Computed values

| formula | symmetry | case | theory | remark | result |
|---|---|---|---|---|---|
| WAs2 | I4/mmm | - | PBE+rVV10L | - | density of states within about 0.2 eV of the Fermi level 0.638 states/eV per atom; mean Fermi velocity 5.741 10⁵ m/s |
| W2Mo5 | C2/m | -0.5% uniaxial strain along [001] | WC | - | density of states within about 0.2 eV of the Fermi level 0.570 states/eV per atom; energy relative to the unstrained cell 0.410 meV/atom; uniaxial stress, positive in tension -1.712 GPa |
| NbAlB₄ | Pmmm | - | WC | - | density of states within about 0.2 eV of the Fermi level 0.223 states/eV per atom |
| BaSrRu₂O₆ | Imm2 | - | DFT-r2SCAN | - | density of states within about 0.2 eV of the Fermi level 0.215 states/eV per atom; spin polarisation near the Fermi level -92.11 %; largest spin moment on one atom 1.083 μB |
| Au2CuIn | P4/mmm | +3% biaxial strain in the (001) plane, other dimensions held | DFT-PBE | - | density of states within about 0.2 eV of the Fermi level 0.307 states/eV per atom; mean Fermi velocity 11.13 10⁵ m/s; mean in-plane stress, positive in tension 5.405 GPa |
| RuMn₃N | C2 | - | DFT-PBE | not the ground state; doubtful | density of states within about 0.2 eV of the Fermi level 1.025 states/eV per atom; spin polarisation near the Fermi level 9.44 %; largest spin moment on one atom 2.049 μB |
| FePt₂NiSi₂ | R3̄m | - | DFT-PBE | - | density of states within about 0.2 eV of the Fermi level 0.519 states/eV per atom; spin polarisation near the Fermi level -33.95 %; largest spin moment on one atom 2.880 μB |
| Si₂CGe | Pmn2₁ | ε_biax = +1.5% in the (001) plane, all other strains zero | GFN1-xTB (tight binding) | doubtful: it relaxed to a cell whose proportions differ from the given one's by over 8% | density of states within about 0.2 eV of the Fermi level 0.055 states/eV per atom; energy relative to the unstrained cell 6.585 meV/atom; mean in-plane stress, positive in tension 4.236 GPa |
| B2 YZn | Pm3̄m | - | DFT-PBE | - | density of states within about 0.2 eV of the Fermi level 1.145 states/eV per atom; mean Fermi velocity 2.996 10⁵ m/s |
| V₄O | Pm3̄m | with the lattice vectors of V₄N | DFT-r2SCAN | - | density of states within about 0.2 eV of the Fermi level 1.203 states/eV per atom |
| Ni2In-type MnNiGe | - | ε_biax = -3% in the (0001) plane, all other strains zero | DFT (LDA) | - | density of states within about 0.2 eV of the Fermi level 0.602 states/eV per atom; spin polarisation near the Fermi level -10.03 %; largest spin moment on one atom 2.333 μB |
| In2Al2N3Sb | P3m1 | at 2 GPa | r2SCAN+D4 | - | density of states within about 0.2 eV of the Fermi level 0.127 states/eV per atom |
| Li₂MgPb | Fm3̄m | - | WC | - | density of states within about 0.2 eV of the Fermi level 0.263 states/eV per atom; mean Fermi velocity 8.375 10⁵ m/s |
| Hf3Ti2N5 | R-3m | - | WC | - | density of states within about 0.2 eV of the Fermi level 0.379 states/eV per atom |
| AgFeOS | R3m | - | DFT-PBE | - | density of states within about 0.2 eV of the Fermi level 0.638 states/eV per atom; mean Fermi velocity 2.512 10⁵ m/s; spin polarisation near the Fermi level -41.85 %; largest spin moment on one atom 2.354 μB |
| silicon carbide | P6̄m2 | - | GFN1-xTB (tight binding) | - | density of states within about 0.2 eV of the Fermi level 0.402 states/eV per atom; mean Fermi velocity 5.727 10⁵ m/s; energy relative to the P63/mmc structure 943.4 meV/atom |
| CuGaSi | P4/nmm | biaxially strained by -1.5% in the (001) plane | WC | - | density of states within about 0.2 eV of the Fermi level 0.278 states/eV per atom |
| titanium(III) fluoride | - | nanosheet | DFT-PBEsol | - | density of states within about 0.2 eV of the Fermi level 1.024 states/eV per atom; spin polarisation near the Fermi level 100 %; largest spin moment on one atom 0.814 μB |
| PdPt5 | P-6m2 | - | DFT-PBE | - | density of states within about 0.2 eV of the Fermi level 1.923 states/eV per atom |
| niobium disulphide | - | nanosheet | DFT-PBE | - | density of states within about 0.2 eV of the Fermi level 0.891 states/eV per atom |
| NbV₂Si₆ | C222 | - | rev-vdW-DF2 | - | density of states within about 0.2 eV of the Fermi level 0.516 states/eV per atom |
| manganese molybdate | Cmmm | biaxially strained by -0.5% in the (010) plane | DFT (LDA) | - | density of states within about 0.2 eV of the Fermi level 0.495 states/eV per atom; spin polarisation near the Fermi level -44.31 %; largest spin moment on one atom 2.119 μB; energy relative to the unstrained cell 1.216 meV/atom; mean in-plane stress, positive in tension -3.582 GPa |
| Ge₂SbGaTe₅ | P3m1 | - | DFT (LDA) | - | density of states within about 0.2 eV of the Fermi level 0.302 states/eV per atom |
| Co₃PtSi₄ | R3 | - | DFT-PBE | - | density of states within about 0.2 eV of the Fermi level 0.428 states/eV per atom |